Computed values

[B3LYP-D4/C-PCM] TS3 (Si–N bond cleavage, Si nitride model cluster Si(NH2)2(OH)-NHSiH3, aqueous HF2⁻ etchant), 1 further explicit water, etchant at 1 mol/L, associative path; at this point: H transfer: Si-N bond distance (bond to the leaving group) = 1.846 Å, imaginary frequency (absolute value) = 306 cm-1
[PBEsol on r2SCAN geometries] SiO2, recoiling O atom, α-quartz structure, bonded to 2 Si, 180-atom cell at 0 K, kicked about 3° off the line of one of its bonds, towards that neighbour, 3° from pointing at a bonded neighbour, 71° from the c axis, on a line that passes 0.1 Å from the Si atom 1.6 Å ahead, one trajectory after a recoil of 51.4 eV (remark: not checked against measurements): E_stored (relaxed defect configuration) = 17.74 eV
[HISS] gallium(III) nitride, As_N–V_N, N↑ − N↓ equivalent to 0 μB at q = +3 and 1 μB at q = +2, higher-lying local minimum at q = +2 (remark: one charge is never the lowest (negative U); this method missed its lab check): (3+/2+) thermodynamic transition level above the valence band edge = 1.00 eV, (3+/2+) thermodynamic transition level below the conduction band edge = 3.06 eV
[HSE06 on r2SCAN geometries] In-Ga-Zn oxide (amorphous, 4:1:1 metal atomic ratio), In atom (bonded to 6 O; 2.97 Å from the defect) (the higher in coupling of 2 such) at interstitial H (charge -1; as a hydroxyl; nearest metals Zn at 2.4 Å, In at 2.5 Å, Zn at 2.7 Å, In at 2.8 Å and In at 3.0 Å) (remark: such values missed their lab check, which had only other elements; a learned potential made the glass; it may ionize in a larger cell; metals trap two of the electrons, and in HSE06 such forms are almost never as stable as charge +1): quadrupole coupling constant C_Q of ¹¹⁵In = 199 MHz
[ωB97M-V/SMD//B3LYP-D4] Sn-O bond breaking by H2O, with assistance from NH3, in the water-solvated Sn(OH)3-OSn(OH)3 cluster model of SnO2, 3 more waters included explicitly, 1 mol dm⁻³ etchant, proceeds by hydrolysis (remark: this method missed its lab check; the metal has fewer neighbors than in many solids, so may react far more easily than its film; the metal may hold too few waters; ωB97M-V's barriers on metals are below measured ones; forms with a further bridge, which can be much lower, were left out): continuum solvation contribution to ΔG‡ at 25 °C = 37.1 kJ/mol, ZPE correction to the activation free energy at 25 °C = -2.7 kJ/mol, ΔH_therm contribution to ΔG‡(25 °C) = -0.6 kJ/mol, -TΔS term in the Gibbs free energy barrier at 25 °C = 0.1 kJ/mol
[PBE0-D3(BJ)//ωB97X-D3(BJ)] reactant complex of the gas-phase ligand exchange Mo((CH3)3CN)2Cl2 + SiH3N(CH3)2 → Mo((CH3)3CN)2(N(CH3)2)Cl + SiH3Cl, calculated as a singlet (remark: not checked against measurements): relative enthalpy ΔH at 298 K (isolated reactants taken as zero) = -46.0 kJ/mol
[r2SCAN ΔSCF on r2SCAN+rVV10 geometries] am-HfO2 with a surface OH concentration of 6.7 per nm², surface O atom (bonded to Hf, and to W of the adsorbate; 1.1 Å below the adsorbate-free surface's top heavy atom) beside intact adsorbed WCl6, coverage = 0.84/nm2 (remark: its lab check passed, but had no case like this; one small patch, and a learned potential made the glass; at best metastable, as a reacted form is lower; a bond of the surface opens): O 1s core ionization energy (relative to the vacuum level of the surface with no adsorbate, calibrated using one experimental peak) = 535.49 eV, O 1s CLS relative to the substrate component = 1.14 eV, initial-state contribution to the substrate-referenced oxygen 1s binding-energy shift = 1.60 eV, ΔBE_final(O 1s) vs. substrate peak = -0.46 eV
[LAK on r2SCAN geometries] amorphous In-Ga mixed oxide with a molar In-to-Ga ratio of 2:1, O atom (bonded to 3 In and 1 Ga; 2.77 Å from the defect) at an O vacancy holding one H (charge -1; as H on metal; the missing O was bonded to 1 In and 2 Ga; nearest metals Ga at 1.8 Å, Ga at 2.0 Å, In at 2.4 Å, Ga at 2.8 Å and In at 3.1 Å) (remark: such values missed their lab check; a learned potential made the glass; it may ionize in a larger cell; metals trap two of the electrons, and in HSE06 such forms are almost never as stable as charge +1): ¹⁷O QCC (C_Q) = 2.54 MHz